| Formula | Space group | Case | Method | Remark | Result |
|---|---|---|---|---|---|
| TiRuRhAl(110) slab | F-43m, No. 216 | 4.3 Å film | r2SCAN+rVV10 | doubtful: it includes the strain energy of another functional's geometry | surface energy per unit area 2.7 J m⁻² |
| magnesium hafnate(10-11) slab | R-3, No. 148 | 13.1 Å film | HSE06 | - | IP 7.3 eV |
| AuCu₇Sn₈ | P2/m, No. 10 | neutral interstitial H, 32-atom cell, from the pure elements | rev-vdW-DF2 | doubtful: it includes the strain energy of another functional's geometry | formation enthalpy 1.0 eV |
| ZrS₂Br₂ | P-1, No. 2 | ultrathin sheet, 4 layers | HISS | - | electron effective mass 3.32 m0 |
| ordered NiZr₀.₆₂₅Ti₀.₃₇₅ | I4/mmm, No. 139 | - | r²SCAN | - | cell volume per atom 15 A^3/atom |
| Na₂LiTlCl₆ | R3, No. 146 | - | DD-r2SCANH | - | calculated highest occupied to lowest unoccupied eigenvalue gap 5.587 eV |
| ScHf₂NiCu₂Al₃ | Amm2, No. 38 | - | PBEsol | without LO-TO splitting | highest optical phonon frequency at Γ 366 cm-1 |
| EuCd2Sb2 | P-3m1 | - | PBEsol | - | spin polarisation in the vicinity of the Fermi level 93.88 %; max. atomic spin moment ms 6.878 μB |
| germanium carbide | P2/m, No. 10 | neutral Ge vacancy (site 2 of 2), 32-atom cell | rVV10 | doubtful: the cell, or its vacuum, may be too small for this result | largest host-atom relaxation distance 0.894 Å |
| In₈TeS₂Se₅ | - | neutral In vacancy (site 1 of 8) in a sheet, 32-atom cell | PBEsol | doubtful | WF 5.4 eV |
| MoAl(110) slab | Fd-3m, No. 227 | 8.7 Å film | LDA | - | average DOS within approximately ±0.2 eV of the Fermi level 0.648 states/eV per atom |
| MgZn₂S₃(010) slab | Imm2, No. 44 | 17.4 Å film | LAK | doubtful: it includes the strain energy of another functional's geometry | surface energy per unit area 0.6 J m⁻² |
| SrTlO₂Br(010) slab | P2₁/m, No. 11 | 6.5 Å film | PBEsol+D3(BJ) | - | electron affinity (EA) 3.3 eV |
| Fe₅Co₃PdNi | P4mm, No. 99 | - | PBEsol | - | K0 210 GPa |
| Ge₂Te₃(11-20) slab | R-3m, No. 166 | 8.1 Å film | PBEsol | - | average nearest-neighbor distance 2.648 Å; z_max − z_min of the slab's atomic positions 7.001 Å; closest atom–atom distance 2.591 Å |
| Ta2NbAl2 | P4/mbm | (100) surface, 13.9 Å film | r²SCAN | - | WF 4.3 eV |